Task: estimate the SCAN result for FePt2Ni (space group No. 10).
Answer: magnetic moment 1.15 μB/atom